| Crystal | Space group | Functional | Remark | Result |
|---|---|---|---|---|
| CaAsSe3 | P1, #1 | r2SCAN+rVV10 | - | elastic constant (C44) 17.4 GPa; elastic constant (C55) 12.3 GPa; elastic constant (C66) 13.2 GPa; elastic constant (C14) -1.3 GPa; elastic constant (C15) -6.4 GPa; elastic constant (C16) 1.5 GPa |
| CrLi2F6 | P2_1/c, #14 | r2SCAN+U | - | elastic constant (C44) 32.4 GPa; elastic constant (C55) 32.0 GPa; elastic constant (C66) 43.6 GPa; elastic constant (C15) -1.4 GPa; elastic constant (C25) 0.0 GPa; elastic constant (C35) -0.6 GPa |
| AuMgO2 | P-1, #2 | DFT (r2SCAN) | - | elastic constant (C11) 162 GPa; elastic constant (C12) 130 GPa; elastic constant (C13) 109 GPa; elastic constant (C22) 200 GPa; elastic constant (C23) 102 GPa; elastic constant (C33) 233 GPa |
| Sr2SeO4F2 | C2/c, #15 | DFT (r2SCAN) | - | elastic constant (C11) 91.1 GPa; elastic constant (C12) 61.6 GPa; elastic constant (C13) 45.8 GPa; elastic constant (C22) 107 GPa; elastic constant (C23) 48.9 GPa; elastic constant (C33) 114 GPa |
| Ca3Se2S | Immm, #71 | r2SCAN+rVV10 | - | elastic constant (C44) 31.5 GPa; elastic constant (C55) 54.3 GPa; elastic constant (C66) 31.7 GPa |
| FeN2H6PO4 | P2_1/c, #14 | r2SCAN+U | - | elastic constant (C11) 191 GPa; elastic constant (C12) 24.6 GPa; elastic constant (C13) 35.0 GPa; elastic constant (C22) 71.1 GPa; elastic constant (C23) 47.9 GPa; elastic constant (C33) 67.7 GPa |
| AlAg4Mg5 | P4/mmm, #123 | DFT (r2SCAN) | - | elastic constant (C11) 80.4 GPa; elastic constant (C12) 61.4 GPa; elastic constant (C13) 62.2 GPa; elastic constant (C33) 72.8 GPa; elastic constant (C44) 57.5 GPa; elastic constant (C66) 50.4 GPa |
| Ag4CuPd | C2/m, #12 | DFT (r2SCAN) | - | elastic constant (C44) 27.2 GPa; elastic constant (C55) 31.2 GPa; elastic constant (C66) 40.1 GPa; elastic constant (C15) 16.7 GPa; elastic constant (C25) -16.1 GPa; elastic constant (C35) 2.4 GPa |
| GeTe | Cmcm, #63 | r2SCAN+rVV10 | elastically unstable | elastic constant (C44) 13.5 GPa; elastic constant (C55) 76.8 GPa; elastic constant (C66) -1.2 GPa |
| LiRhSnO4 | Imma | DFT (r2SCAN) | - | elastic constant (C11) 193 GPa; elastic constant (C12) 59.6 GPa; elastic constant (C13) 85.8 GPa; elastic constant (C22) 227 GPa; elastic constant (C23) 82.3 GPa; elastic constant (C33) 183 GPa |
| RhMo2Ta3 | Cmmm, #65 | DFT (r2SCAN) | - | elastic constant (C11) 371 GPa; elastic constant (C12) 203 GPa; elastic constant (C13) 165 GPa; elastic constant (C22) 381 GPa; elastic constant (C23) 158 GPa; elastic constant (C33) 420 GPa |
| GaPdNi | Pnma, #62 | DFT (r2SCAN) | - | elastic constant (C11) 193 GPa; elastic constant (C12) 156 GPa; elastic constant (C13) 126 GPa; elastic constant (C22) 250 GPa; elastic constant (C23) 161 GPa; elastic constant (C33) 254 GPa |